Calculations on YAu3Zn2 (Cmmm) with r2SCAN yield a shear modulus G of 37 GPa and a modulus of elasticity of 100 GPa. Calculations on AgInTe2 (I-42d) with r2SCAN yield a shear modulus G of 14 GPa and a modulus of elasticity of 38 GPa.